DFT results

r2SCAN+rVV10 predicts that C36H26Cl2N2O8 [P-1] has an average volume per atom of 10 Å³ per atom.
r2SCAN+rVV10 gives Au$_2$Ba$_3$Sb$_2$ [C2/m] an average volume per atom of 34 Å³ per atom.
r2SCAN predicts that CaAu4Zn [Cmcm] has an average volume per atom of 19 Å³ per atom.
r2SCAN gives LaNi$_4$Sn [Cmmm] an average volume per atom of 16 Å³ per atom.